| crystal | symmetry | case | method | result |
|---|---|---|---|---|
| N₃U₂ | P-3m1 | W dopant on a U site, on 1 of 12 sublattice sites | DFT (PBEsol) | cell parameter a 3.640 angstrom; c lattice constant 5.731 angstrom; mean distance between the dopant and its 7 nearest neighbours 2.427 angstrom; relative variation of the volume per atom 0.044 % |
| Ti5Sb3 | - | (101) film, about 7 Å thick, with Nb for the outermost Ti | DFT (PBEsol) | work function Φ 4.08 eV |